Simulation summary

Q: What does r²SCAN+U give for trigonal Cl6 Na1 Np1 Tl1 in P-31c, no. 163?
A: The Np-projected spin moment magnitude from a calculation with spin-orbit coupling is 2.74 μB and the total spin magnetization with SOC is 2.87 μB per formula unit.

Q: What does r²SCAN+rVV10 give for triclinic C5H7N3OS in P-1, no. 2?
A: The CBM effective mass is 6.90 m0.

Q: What does r2SCAN give for LaMgIr in Pnma?
A: The ε2^inter(3 eV) is 16 and the ε2^inter(5 eV) is 7.5.

Q: What does r²SCAN shifted to the HSE06 gap give for tetragonal Cs2 Cu1 H5 in I4mm, no. 107?
A: The long-wavelength refractive index is 1.73, the optical permittivity ε_opt is 3.00, the real refractive index (589 nm) is 1.82, the long-wavelength birefringence is 0.018, the optical anisotropy Δn (589 nm) is 0.035 and the direct absorption onset at α = 1 μm⁻¹ is 2.36 eV.

Q: What does r2SCAN give for Y4CoAg3 in P4/mmm?
A: The Vzz at the Co nucleus is 0.44 ×10²¹ V/m², the quadrupole asymmetry parameter for cobalt is 0.00, the Co quadrupolar coupling constant CQ (absolute value) is 4.47 MHz and the frequency of the uppermost Co NQR line is 0.957 MHz.

Q: What does r2SCAN give for tetragonal Co13 In1 La6 in I4/mcm, no. 140?
A: The Vzz at the In nucleus is -2.21 ×10²¹ V/m², the quadrupole asymmetry parameter for indium is 0.00, the In quadrupolar coupling constant CQ (absolute value) is 41.2 MHz and the frequency of the uppermost In NQR line is 6.87 MHz.

Task: estimate the r2SCAN result for rhombohedral Ca1 Ga2 Sr2 in R-3m, no. 166.
Answer: elastic constant C11 48.5 GPa, elastic constant C12 32.3 GPa, elastic constant C13 9.2 GPa, elastic constant C33 66.2 GPa, elastic constant C44 14.4 GPa and elastic constant C14 0.5 GPa

Q: What does r2SCAN give for orthorhombic Ag3 Cl6 Li1 in Cmmm, no. 65?
A: The E_f is -0.81 eV atom⁻¹.